Simulation summary

compound & method & remark & ε(0) \\
\hline
amorphous Si63Sr37 oxynitride with 45% N & r²SCAN & a learned potential made the glass & 10.4 \\